Calculated properties

1. monoclinic Ga2AlLuO6 (space group #8): PBE mh* (harmonic average over directions) 0.858 m₀
2. orthorhombic GaTeCl (space group #58), sheet, 1-layer slab: PBE+D3 mh* (harmonic average over directions) 0.297 m₀
3. monoclinic Bi2Cd2S4IBr (space group #8): r2SCAN mh* (harmonic average over directions) 1.380 m₀, enthalpy of mixing ΔH_mix from the C2/m end members CdBiS2Br and CdBiS2I -0.883 meV atom⁻¹
4. rhombohedral Ta4Sn3CaO14 (space group #166): PBEsol (remark: doubtful) mh* (harmonic average over directions) 0.826 m₀
5. VAsO5 (space group Pmn21): optB88-vdW (remark: doubtful) mh* (harmonic average over directions) 3.889 m₀
6. triclinic ZrGeSi2N4O2 (space group #1): mBJ mh* (harmonic average over directions) 1.880 m₀
7. Al8Te4Se3S, sheet: LDA mh* (harmonic average over directions) 0.234 m₀
8. orthorhombic Cd3SSeTe (space group #44): revTPSS mh* (harmonic average over directions) 0.195 m₀
9. B1 lithium chloride: LDA mh* (harmonic average over directions) 1.191 m₀, polycrystalline shear modulus in the Voigt-Reuss-Hill approximation 27.35 GPa, Hill-averaged Young's modulus 67.12 GPa, elastic tensor component C11 76.79 GPa, elastic tensor component C12 23.09 GPa, elastic tensor component C44 27.68 GPa; vs measured: shear modulus 19.3 GPa, Young's modulus 47.97 GPa (NaCl structure, polycrystal, 298 K, Voigt-Reuss-Hill average of single-crystal constants, from single-crystal elastic constants), C11 49.27 GPa (B1, single crystal, 298 K, adiabatic), C12 22.6 GPa (rock salt, single crystal), C44 24.9 GPa (rock salt, single crystal)
10. Ge2AsP (space group Cm): LDA (remark: doubtful: the gap is so narrow that the bands may be inverted) mh* (harmonic average over directions) 0.291 m₀
11. monoclinic NbSeSBr2 (space group #12), sheet, 2-layer stack: PBE+D3(BJ) (remark: doubtful) mh* (harmonic average over directions) 4.049 m₀
12. tetragonal Al2PSb (space group #115): PBEsol mh* (harmonic average over directions) 0.235 m₀
13. orthorhombic MoWO6 (space group #31), sheet, 1-layer slab: LDA mh* (harmonic average over directions) 1.158 m₀
14. orthorhombic TiZrPbSnO6 (space group #44): r2SCAN mh* (harmonic average over directions) 0.588 m₀
15. monoclinic PtSnS2Se2 (space group #6), sheet, 1-layer slab: PBE+D3(BJ) mh* (harmonic average over directions) 0.401 m₀
16. monoclinic Bi3SbSe3Te3 (space group #8), sheet, 2-layer stack: LDA mh* (harmonic average over directions) 0.341 m₀
17. InGa4Al3Sb4As4 (space group Pm): r²SCAN+D3(BJ) mh* (harmonic average over directions) 0.134 m₀
18. MgGeBr6 (space group R3), sheet, 1 layer: PBEsol+D3(BJ) (remark: doubtful) mh* (harmonic average over directions) 2.571 m₀
19. alpha-stannous selenide (space group #62), sheet, 3-layer stack: LAK (remark: doubtful) mh* (harmonic average over directions) 0.270 m₀
20. monoclinic W4InScCu2O16 (space group #5): PBE mh* (harmonic average over directions) 2.039 m₀
21. KNaTaNbO6 (space group F-43m): PBEsol (remark: doubtful) mh* (harmonic average over directions) 1.512 m₀
22. trigonal TiSi3O8 (space group #156): r2SCAN mh* (harmonic average over directions) 1.483 m₀
23. monoclinic NaGeSiN3 (space group #8): LDA mh* (harmonic average over directions) 1.570 m₀
24. triclinic LaYSiGeO7 (space group #1): r2SCAN (remark: doubtful) mh* (harmonic average over directions) 2.995 m₀